{"formula": "tetragonal ordered Al0.5Ga0.5P", "sg": "P-4m2", "xc": "PET-OMAD-S (machine-learned potential)", "lowest zone-center optical phonon frequency (negative if imaginary) [cm-1]": 112.8}
{"formula": "tetragonal CNTiV", "sg": "P4/mmm", "xc": "GGA-PBEsol", "lowest zone-center optical phonon frequency (negative if imaginary) [cm-1]": 258.5}
{"formula": "CaF2-type CoSi2", "case": "uniaxially strained by +3% along [111]", "xc": "PET-OMat-S (machine-learned potential)", "lowest zone-center optical phonon frequency (negative if imaginary) [cm-1]": 297.2}
{"formula": "trigonal Hg6SSe5", "sg": "P3m1", "xc": "Stillinger-Weber (force field)", "lowest zone-center optical phonon frequency (negative if imaginary) [cm-1]": 22.39}
{"formula": "Fe4GeSi3", "sg": "R3", "xc": "PET-OMat-S (machine-learned potential)", "lowest zone-center optical phonon frequency (negative if imaginary) [cm-1]": 171.9}
{"formula": "Ca3AlNbO7", "sg": "I4mm", "xc": "SevenNet-l3i5 (machine-learned potential)", "lowest zone-center optical phonon frequency (negative if imaginary) [cm-1]": -47.51}
{"formula": "trigonal S3Se2TeZn6", "sg": "P3m1", "xc": "PET-MAD-S 1.6 (machine-learned potential)", "lowest zone-center optical phonon frequency (negative if imaginary) [cm-1]": 33.17}
{"formula": "hexagonal ordered Mg0.5Zn0.5Se", "sg": "P63mc", "case": "+1.2% (0001) biaxial strain", "xc": "PET-OMat-S+D3(BJ) (machine-learned potential)", "lowest zone-center optical phonon frequency (negative if imaginary) [cm-1]": 33.11}
{"formula": "NiCu7", "sg": "Cmmm", "xc": "MACE-MPA-0 (machine-learned potential)", "lowest zone-center optical phonon frequency (negative if imaginary) [cm-1]": 109.5}
{"formula": "rhombohedral ordered AlP0.5As0.5", "sg": "R3m", "xc": "GFN1-xTB (tight binding)", "lowest zone-center optical phonon frequency (negative if imaginary) [cm-1]": 66.56}
{"formula": "BaBeS2", "sg": "P3m1", "xc": "PET-OMat-S+D3(BJ) (machine-learned potential)", "lowest zone-center optical phonon frequency (negative if imaginary) [cm-1]": 48.44}
{"formula": "BaSrRu2O6", "sg": "Amm2", "xc": "SevenNet-0 (machine-learned potential)", "lowest zone-center optical phonon frequency (negative if imaginary) [cm-1]": 78.78}
{"formula": "cubic perovskite CdCsF3", "sg": "Pm-3m", "case": "uniaxially strained by -1% along [110]", "xc": "PET-MAD-S 1.6+D3(BJ) (machine-learned potential)", "lowest zone-center optical phonon frequency (negative if imaginary) [cm-1]": 82.25}
{"formula": "Se2Ta", "case": "2D sheet", "xc": "optB86b-vdW", "lowest zone-center optical phonon frequency (negative if imaginary) [cm-1]": 143.2}
{"formula": "marcasite-type OsP2", "case": "uniaxially strained by -0.8% along [010]", "xc": "r²SCAN", "lowest zone-center optical phonon frequency (negative if imaginary) [cm-1]": 157.9}
{"formula": "rhombohedral MoSeTe", "sg": "R3m", "case": "-1.2% (0001) biaxial strain", "xc": "PET-OMat-S+D3(BJ) (machine-learned potential)", "lowest zone-center optical phonon frequency (negative if imaginary) [cm-1]": 139.6}
{"formula": "trigonal AsCdMg2P", "sg": "P3m1", "case": "-1.2% (0001) biaxial strain", "xc": "SevenNet-l3i5 (machine-learned potential)", "lowest zone-center optical phonon frequency (negative if imaginary) [cm-1]": 91.43}
{"formula": "rhombohedral AuC2N2Na", "sg": "R-3", "xc": "MACE-MPA-0 (machine-learned potential)", "lowest zone-center optical phonon frequency (negative if imaginary) [cm-1]": 38.54}
{"formula": "hexagonal C2SiZr", "sg": "P63mc", "case": "+3% (0001) biaxial strain", "xc": "GGA-PBEsol", "lowest zone-center optical phonon frequency (negative if imaginary) [cm-1]": 44.25}
{"formula": "SiGe", "sg": "P-6m2", "case": "-1% biaxial strain in the (10-10) plane", "xc": "MACE-MPA-0 (machine-learned potential)", "lowest zone-center optical phonon frequency (negative if imaginary) [cm-1]": 92.03}
{"formula": "MoS2Se2W", "case": "2D sheet, +0.8% uniaxial strain along the shortest lattice vector", "xc": "Stillinger-Weber (force field)", "lowest zone-center optical phonon frequency (negative if imaginary) [cm-1]": 127.0}
{"formula": "monoclinic ordered Mg0.25Zn0.75Se", "sg": "Pm", "xc": "MACE-MPA-0 (machine-learned potential)", "lowest zone-center optical phonon frequency (negative if imaginary) [cm-1]": 49.55}
{"formula": "Bi4NO4I", "sg": "C2/m", "xc": "SevenNet-0 (machine-learned potential)", "lowest zone-center optical phonon frequency (negative if imaginary) [cm-1]": -208.0}
{"formula": "wurtzite GaN", "sg": "P63mc", "case": "+2% biaxial strain in the (0001) plane", "xc": "GFN1-xTB (tight binding)", "lowest zone-center optical phonon frequency (negative if imaginary) [cm-1]": 95.91}
{"formula": "Ru2TiAl3", "sg": "Pmmm", "xc": "PET-OMat-S (machine-learned potential)", "lowest zone-center optical phonon frequency (negative if imaginary) [cm-1]": -113.2}
{"formula": "trigonal Cd3S2Se", "sg": "P3m1", "case": "-3% (0001) biaxial strain", "xc": "PET-MAD-S 1.6+D3(BJ) (machine-learned potential)", "lowest zone-center optical phonon frequency (negative if imaginary) [cm-1]": 27.82}
{"formula": "tetragonal ordered W0.5Mo0.5O3", "sg": "P4cc", "case": "-0.5% (100) biaxial strain", "xc": "CHGNet 0.3.0 (machine-learned potential)", "lowest zone-center optical phonon frequency (negative if imaginary) [cm-1]": -118.8}
{"formula": "GeSi3", "sg": "R3m", "xc": "PET-OMat-S (machine-learned potential)", "lowest zone-center optical phonon frequency (negative if imaginary) [cm-1]": 94.26}
{"formula": "orthorhombic BaO9Pb2Zr3", "sg": "Amm2", "xc": "MACE-MPA-0 (machine-learned potential)", "lowest zone-center optical phonon frequency (negative if imaginary) [cm-1]": -35.67}
{"formula": "orthorhombic SiTi", "sg": "Cmmm", "case": "+1.2% (100) biaxial strain", "xc": "GGA-PBEsol", "lowest zone-center optical phonon frequency (negative if imaginary) [cm-1]": 123.4}
{"formula": "trigonal AlAs3GaIn", "sg": "P3m1", "xc": "GFN1-xTB (tight binding)", "lowest zone-center optical phonon frequency (negative if imaginary) [cm-1]": 14.28}
{"formula": "vacancy-ordered double perovskite Cs2HfI6", "xc": "r²SCAN", "lowest zone-center optical phonon frequency (negative if imaginary) [cm-1]": 15.39, "one-third of the trace of the high-frequency dielectric tensor": 3.771, "mean long-wavelength refractive index": 1.942, "Δn (ne − no)": 0.000}